Computed values

| Crystal | Space group | Functional | Remark | Formation energy [eV per atom] |
|---|---|---|---|---|
| ZrRhGa | Pnma | vdW-DF-C09 | - | -0.79 |
| TiV3SSe7 | Pm | OFR2 | doubtful: it includes the strain energy of another functional's geometry | -0.89 |